Computed values

| Formula | measured | Theory | Longitudinal speed of sound [km/s] | Transverse speed of sound [km/s] | Debye temperature [K] |
|---|---|---|---|---|---|
| galena (PbS) | longitudinal speed of sound 3460 m/s, or 3.46 km/s (NaCl type), transverse speed of sound 1.9 km/s (300 K, ultrasonic pulse-echo), Debye temperature 225 K (cubic NaCl, calorimetric, 3-D Debye fit to heat capacity, 50 K to room temperature) | PBE | 3.57 | 2.03 | 218 |